## BiBa₆P₃ in P2₁/m, electrons as charge carriers
r2SCAN + SOC results
remark: The undoped crystal's own electrons and holes change the coefficient by 10 μV/K or more up to 10¹⁸ per cm³ at 600 K and up to 10¹⁹ at 900 K, and the second set's often at heavier doping and lower temperature too. Those values, of which some even have their sign reversed, hang on the gap, and on giving electrons and holes the same relaxation time. r2SCAN usually makes a gap too narrow. HSE06 gives these bands a gap of 0.78 eV
thermoelectric power (TEP) at 900 K with doping of 1e+18 per cubic centimetre: 121 μV K⁻¹
thermoelectric power (TEP) at 900 K with doping of 1e+19 per cubic centimetre: -152 μV K⁻¹
thermoelectric power (TEP) at 900 K with doping of 1e+20 per cubic centimetre: -285 μV K⁻¹
thermoelectric power (TEP) at 900 K with doping of 1e+21 per cubic centimetre: -110 μV K⁻¹